Simulation summary

## Bi₂In₄S₉ (P2₁/m, No. 11), (201) face
r2SCAN+rVV10 results
remark: perhaps lowered by a distortion
γ_surf: 0.5 J m⁻²

## LiCuIn₂Te₄ (I4̄, No. 82)
r2SCAN+rVV10 results
energy cost of the most favourable interchange of two atoms of different species: -0.03 eV

## Al₂GeS (I4̄2d, No. 122)
DFT-r2SCAN results
theoretical energy band gap: 1.5 eV

## NaCa7Sn4Se16 (C2/m)
HSEsol results
theoretical energy band gap: 0.0 eV

## RhTa₁₁N₁₂ (C2, No. 5), (111̄) face
DFT-r2SCAN results
γ_surf: 2.3 J m⁻²

## Ba2GdMoO6 (C2/m)
r2SCAN+U results
formation energy of a surface O vacancy: 4.32 eV

## Ga₈SnGeSb₄Te₂ (P4̄2m, No. 111)
r2SCAN+rVV10 results
compression modulus: 53 GPa

## Y(TeO₃)F (P2₁/m, No. 11)
DFT-r2SCAN results
enthalpy of formation: -2.7 eV per atom

## KHC5O4S2 (P21/c)
DFT-HSE06 results
theoretical lowest direct bandgap: 1.69 eV

## Na₄AgCl₅ (I4/m, No. 87)
a fit to the RPA's screening (on r2SCAN's bands) results
screening parameter μ: 1.28 Å⁻¹

## Sc3ZrN4 (Pm-3m)
DFT-r2SCAN results
density: 5.09 g/cm³
decomposition energy ΔEd (compound minus competing phases): -5 meV/atom
cohesive energy Ec: 6.77 eV per atom
total density of states (TDOS) at EF: 0.13 per eV per atom

## Ag8Hf4TaO4(PO4)7 (P1)
r2SCANh results
theoretical energy band gap: 3.5 eV

## Ti₂TaPt₅ (Ibam, No. 72), (101) face
DFT-r2SCAN results
work function φ: 4.8 eV

## Sc₃SbSe₂ (C2/c, No. 15)
DFT-PBEsol results
enthalpy of formation: -1.4 eV per atom

## TiW₂Re (Immm, No. 71), (112) face
RPBE results
RPBE ΔE_ads(*H): -0.754 eV

## Mn6AlSi (C2/m), neutral Mn vacancy
DFT-r2SCAN results
total magnetic moment change ΔM upon vacancy formation: 3.37 Bohr magnetons